{"formula": "ZnFe2V3O11", "sg": "P-1", "xc": "PBEsol+DMFT at 600 K with no U on the anions, paramagnetic, at long wavelengths", "remark": "with a gap that is probably too wide", "long-wave refractive index by DMFT": 2.319}
{"formula": "beta-NiB4O7", "xc": "r2SCAN+DMFT at 600 K with no U on the anions, paramagnetic, at long wavelengths", "long-wave refractive index by DMFT": 1.75}